PdV2O6 (P-1), temperature: 300; Boltzmann equation in r²SCAN+U; κ_l,avg (300 K, phonon BTE, r2SCAN+U): 5.68 W/(m K); lowest directional κ_L at 300 K (r²SCAN+U): 3.25 W/(m K); κ_lat anisotropy (most conductive over least conductive direction) at T = 300 K calculated with r2SCAN+U: 2.25; mean relative phonon linewidth at 300 K (r2SCAN+U): 2.5 %; coherence fraction κ_C/κ_L at 300 K (r2SCAN+U, BTE): 5.83 %
BaNiO3 (P63cm, No. 185), temperature: 300; Boltzmann equation in r²SCAN+U; κ_l,avg (300 K, phonon BTE, r2SCAN+U): 14.53 W/(m K); κ_lat along the lowest-conductivity axis (T = 300 K, BTE, r²SCAN+U): 2.68 W/(m K); lattice thermal conductivity anisotropy κ_max/κ_min at 300 K (r2SCAN+U, BTE): 14.25; r2SCAN+U BTE mode-averaged phonon linewidth normalized by frequency at 300 K: 1.43 %; coherence fraction κ_C/κ_L at 300 K (r2SCAN+U, BTE): 5.33 %